formula	space group	theory	DFT (RPBE) adsorption energy for H* [eV]	*CO adsorption energy ΔE from RPBE [eV]	RPBE adsorption energy of H relative to that of CO [eV]
ThPd2 (0 0 1)	I4/mmm, #139	RPBE	-0.35	-0.56	0.21